Calculated properties

Within r2SCAN+rVV10, CsCuS$_4$ (space group P2$_1$2$_1$2$_1$, no. 19) is found to have a bandgap pressure coefficient α$_P$ of -12.7 meV/GPa, a calculated band gap volume deformation potential of 0.24 eV, a calculated slope of the minimum direct gap vs. ln(V/V$_0$) of 0.37 eV and a bulk modulus (K) of 18.9 GPa.
Within r²SCAN, K$_3$ReO$_2$(CN)$_4$ (space group P-1, no. 2) is found to have a bandgap pressure coefficient α$_P$ of -18.2 meV/GPa, a calculated band gap volume deformation potential of 0.36 eV, a calculated slope of the minimum direct gap vs. ln(V/V$_0$) of 0.36 eV and a bulk modulus (K) of 19.7 GPa.
Within r2SCAN+rVV10, Cs$_3$OAt (space group P6$_3$/mmc, no. 194) is found to have a bandgap pressure coefficient α$_P$ of 214 meV/GPa, a calculated band gap volume deformation potential of -2.52 eV, a calculated slope of the minimum direct gap vs. ln(V/V$_0$) of -2.52 eV and a bulk modulus (K) of 11.8 GPa.
CsIn$_5$S$_8$ (space group C2/m, no. 12) was studied in r²SCAN, where its bandgap pressure coefficient α$_P$ equals 63.1 meV/GPa, its calculated band gap volume deformation potential equals -2.78 eV, its calculated slope of the minimum direct gap vs. ln(V/V$_0$) equals -3.65 eV and its bulk modulus (K) equals 44.1 GPa.